| Crystal | Symmetry | Method | Mean atomic volume [Å³/atom] |
|---|---|---|---|
| rhombohedral InSbO3 | #160 | r²SCAN | 15.8 |